DFT results

reaction cyclo[C(CHC)CCHCHCH]* → cyclo[CCCHCHCH]* + CHC* on Al-terminated RuAl(100) / rev-vdW-DF2 / d_TS(C–C) of the breaking bond: 2.10 Å / rigid-slab imaginary frequency at the first-order saddle point, given as a positive number: 301 cm⁻¹ / net atomic Bader charges summed over the adsorbate in the transition state: -3.21 e / ZPVE correction to the forward barrier height: -0.09 eV